At the DLPNO-CCSD(T)/CBS//B3LYP-D4 plus ωB97M-V/SMD solvation level, HO2⁻-driven aqueous oxidation of Si-H in the SiH(NH2)2-H model cluster of hydrogen-rich nitride or polysilazane (with 3 extra water molecules treated explicitly, 1 mol L⁻¹ etchant, oxidation via a multistep mechanism) (remark: this method missed its lab check) shows a Gibbs free energy change for forming the third intermediate (adduct) from the isolated reactants at 25 °C of -15.4 kJ mol⁻¹, a Gibbs energy of the fourth transition state relative to the separated reactants (H-O forms, Si-H breaks, O-O breaks and H transfer, 25 °C) of 42.9 kJ/mol and a ΔG of the product complex vs. separated reactants (25 °C) of -448.1 kJ mol⁻¹.
According to ωB97M-V/C-PCM//B3LYP-D4, Si-O bond breaking by H2O2(aq), without O-O scission, in SiO2 modeled as a SiF3-OSi(OH)3 cluster (associative attack at 1 molar etchant, with 3 more water molecules included explicitly) (remark: this method missed its lab check) has a Gibbs free energy change for forming the third intermediate (adduct) from the isolated reactants at 25 °C of 46.1 kJ mol⁻¹, a TS4 free energy referenced to the infinitely separated reactants (Si–O bond rupture and H transfer, 25 °C) of 62.5 kJ mol⁻¹ and a ΔG of the product complex vs. separated reactants (25 °C) of 64.6 kJ mol⁻¹.
According to r²SCAN-D4/SMD//B3LYP-D4, the aqueous cleavage of the Si-N bond of Si(OSiH3)(NH2)2-NHSiH3 (a cluster model of silicon oxynitride) by H2F3⁻ (3 further explicit waters, etchant at 1 mol/L, associative path) (remark: this method missed its lab check) has a Gibbs free energy change for forming the third intermediate (adduct) from the isolated reactants at 25 °C of -89.5 kJ mol⁻¹, a free energy ΔG of the fourth reaction intermediate referenced to infinitely separated reactants (adduct, 25 °C) of -52.2 kJ mol⁻¹, a TS5 Gibbs free energy w.r.t. reactants at infinite separation (H transfer, 25 °C) of -51.1 kJ mol⁻¹, a G(fifth intermediate, adduct) − G(separated reactants) at 25 °C of -47.8 kJ mol⁻¹, a free-energy change at 25 °C on going from the separated reactants to the sixth transition state (cleavage of the Si-N bond) of -33.9 kJ mol⁻¹ and a ΔG of the product complex vs. separated reactants (25 °C) of -108.1 kJ mol⁻¹.
According to ωB97M-V/SMD//B3LYP-D4, the aqueous cleavage of the Si-O bond of Si(C6H5)(OH)2-OSiH3 (a cluster model of a low-k film or a silane's monolayer) by HF with H3O⁺ (1 M pre-complexed etchant, +3 explicit H2O, associative route) (remark: this method missed its lab check) has a Gibbs free energy change for forming the third intermediate (adduct) from the isolated reactants at 25 °C of 33.9 kJ mol⁻¹ and a ΔG of the product complex vs. separated reactants (25 °C) of 3.7 kJ mol⁻¹.
At the ωB97M-V/SMD//B3LYP-D4 level, the HF/HCl-driven aqueous cleavage of the Si-N bond in the SiO_xN_y model cluster Si(OSiH3)(NH2)2-NHSiH3 (1 M pre-complexed etchant, +3 explicit H2O, associative route) (remark: this method missed its lab check) shows a Gibbs free energy change for forming the third intermediate (adduct) from the isolated reactants at 25 °C of -134.4 kJ mol⁻¹, a fourth transition-state free energy with respect to infinitely separated reactants (silicon–nitrogen bond cleavage, 25 °C) of -105.3 kJ mol⁻¹ and a ΔG of the product complex vs. separated reactants (25 °C) of -126.8 kJ mol⁻¹.
At the DLPNO-CCSD(T)/CBS//B3LYP-D4 plus ωB97M-V/SMD solvation level, the aqueous cleavage of the Si-O bond of Si(OH)F2-OSiH3 (a cluster model of SiO2) by water (4 further explicit waters, in pure water, associative path) (remark: this method missed its lab check) shows a Gibbs free energy change for forming the third intermediate (adduct) from the isolated reactants at 25 °C of 50.6 kJ mol⁻¹ and a ΔG of the product complex vs. separated reactants (25 °C) of 26.6 kJ mol⁻¹.
According to ωB97M-V/SMD//B3LYP-D4, the cleavage of the Si-N bond in SiF3-NHSi(NH2)3 (a Si3N4 model cluster) by aqueous F⁻ (associative attack at 1 molar etchant, with 3 more water molecules included explicitly) (remark: this method missed its lab check) has a Gibbs free energy change for forming the third intermediate (adduct) from the isolated reactants at 25 °C of -2.7 kJ mol⁻¹, a ΔG(TS4) vs. separated reactants (H transfer, 25 °C) of 15.8 kJ mol⁻¹, a free energy ΔG of the fourth reaction intermediate referenced to infinitely separated reactants (adduct, 25 °C) of -52.0 kJ mol⁻¹, a ΔG of TS5 (Si–N cleavage) vs. separated reactants at 25 °C of -24.0 kJ mol⁻¹ and a ΔG of the product complex vs. separated reactants (25 °C) of -49.4 kJ mol⁻¹.